compound	case	functional	remark	C_Q(¹⁷O) [MHz]
InGaZnO4 quenched into the amorphous state at 3 K ps⁻¹	O atom (bonded to 2 In and 2 Zn; 2.96 Å from the defect) at interstitial H (charge +1; as a hydroxyl; nearest metals Zn at 2.4 Å, In at 2.6 Å, In at 2.7 Å, In at 2.8 Å and In at 2.8 Å)	HSE06 on r²SCAN geometries	such values missed their lab check; a learned potential made the glass	-2.90